Calculated properties

compound, space group, theory, result, lab value
Si4TaZr, "F222, orthorhombic", PBE, formation energy -0.5 eV/atom, -
GeNiPtSi, "Pmc21, orthorhombic", MACE-MPA-0 (machine-learned potential), shear modulus (Hill average) 59.54 GPa; Young's modulus (Hill average) 157.0 GPa, -
AgBi2Co2Cu3, "R3m, rhombohedral", MACE-MPA-0 (machine-learned potential), formation energy 0.3 eV/atom, -
potassium antimonide (K3Sb), "P63/mmc, hexagonal", HSE06@PBE, calculated smallest direct gap 0.980 eV, band gap = 1.1 eV (α)